DFT results

We ran r2SCAN on SrCa₆Ag₂(0 1 0) (C2/m) (SrCa₆Ag₂-terminated, with SrCa₆Ag₂ beneath) and found that its mean in-plane tensile surface stress is 0.6 N/m. We ran r2SCAN on the (001) surface of CoRu (Pmma) (ending in Co over Ru) and found that its mean in-plane tensile surface stress is 1.4 N/m. We ran r2SCAN+rVV10 on Sr₂Sn(Se₄)(OH)₆·6H₂O(1 -1 0) (P-1) (terminated by H (out of OH₃), with O, H, Sr, OH₂ (out of OH₃) and 2 O beneath) and found that its mean in-plane tensile surface stress is 0.0 N/m. When Y₂CoRu₃(01-12) (R-3m) (terminated by half a layer of CoRu, with Y beneath) is calculated with r2SCAN, the mean in-plane tensile surface stress is 3.1 N/m. We ran r2SCAN on the (100) surface of Sm9Ga4 (I4/m) (ending in half a plane of Sm over Sm and SmGa) and found that its mean in-plane tensile surface stress is 1.0 N/m. When A15 V₃Ir(1 1 0) (terminated by half a layer of V, with V and Ir beneath) is calculated with r2SCAN, the mean in-plane tensile surface stress is 2.2 N/m. When diamond cubic elemental tin(1 0 0) (Sn-terminated, with Sn beneath) is calculated with r2SCAN, the mean in-plane tensile surface stress is 0.4 N/m. When the (100) surface of SO3 (P21/c) (ending in 2 O over S) is calculated with r2SCAN+rVV10, the mean in-plane tensile surface stress is 0.0 N/m. When Ba₃LaPt₂O₉(0 0 1) (C2/c) (terminated by half a layer of BaO, with O beneath) is calculated with r2SCAN, the mean in-plane tensile surface stress is -1.4 N/m. We ran r2SCAN on iron monoaluminide(1 1 0) (P4/mmm) (FeAl-terminated, with FeAl beneath) and found that its mean in-plane tensile surface stress is 1.6 N/m. When La₃SnO₂(1 1 0) (I4/mmm) (terminated by half a layer of La, with LaSnO₂ beneath) is calculated with r2SCAN, the mean in-plane tensile surface stress is -0.2 N/m. When the (111) surface of Co2VGa (Fm-3m) (ending in half a plane of Ga over Co) is calculated with r2SCAN, the mean in-plane tensile surface stress is 2.0 N/m. When K₂NiO₂(1 1 0) (I4/mmm) (K₂NiO₂-terminated, with K₂NiO₂ beneath) is calculated with r2SCAN+U, the mean in-plane tensile surface stress is 0.5 N/m. When PNF₂(1 1 0) (Cmc2₁) (F-terminated, with F and P beneath) is calculated with r2SCAN+rVV10, the mean in-plane tensile surface stress is 0.1 N/m. We ran r2SCAN+U on the (0001) surface of BaNi3V2O8(OH)2 (R-3m) (ending in half a plane of BaO2 over H) and found that its mean in-plane tensile surface stress is 0.1 N/m. We ran r2SCAN+U on MgMnGe₂O₆(0 1 0) (C2/c) (MgO₂-terminated, with MnGe₂O₂ beneath) and found that its mean in-plane tensile surface stress is 1.2 N/m.